Calculated properties

r²SCAN+rVV10 run on K4CeAc3S8 (space group R-3m) finished: Ce spin moment magnitude (with SOC) = 0.99 μ_B, net spin magnetisation including spin-orbit coupling = 0.99 μB per formula unit